RuU2C2 (space group I4/mmm, #139) / r2SCAN / depth of absorption at 30.4 nm by TDDFT 15.8 nm / depth of absorption at 58.4 nm by TDDFT 6.5 nm / reflectance at 30.4 nm by TDDFT 2.83 % / reflectance at 58.4 nm by TDDFT 12.5 %
In4PdCe (space group Cmcm, #63) / r2SCAN / density 8.21 g/cm³ / energy above competing phases -1 meV/atom / cohesive energy 3.54 eV/atom / states at Fermi level 0.36 per eV per atom
praseodymium oxyselenide (space group P-3m1, #164) / r2SCAN / shear modulus 55 GPa / Young's modulus 141 GPa
Y4BS3 (space group Cmmm, #65) / Meep, on r²SCAN / wire-grid extinction ratio at 365 nm 10.5 dB / wire-grid transmittance at 365 nm 71 %
BaLu2O4 (space group Pnma) / PBE0 / calculated band gap 5.46 eV
DyAsO4 (space group I41/amd) / r²SCANh (remark: 4f levels left out) / calculated least direct gap 5.91 eV / calculated band gap with spin-orbit coupling 5.91 eV
TiPmO3Cl (space group C2/m, #12) / HSE06 / volume 15.7 Å³/atom
CdNdAsO (space group P4/nmm, #129) / HSE06 (remark: 4f levels left out) / calculated band gap 1.75 eV